Computed values

[r²SCAN with HSE06 band edges] MgZn7Se8 (F-43m), O on Se's site, an ordered alloy, on the 16e site with 3 Zn + 1 Mg neighbours at a mean 2.47 Å, in the growth that favours it most, with chemical potentials relative to the elements of -3.04 eV for O and -0.04 eV for Se (remark: not checked against measurements): formation energy in the 0 charge state with the Fermi level at the valence band maximum = 2.02 eV, defect formation enthalpy with the Fermi energy at midgap = 2.02 eV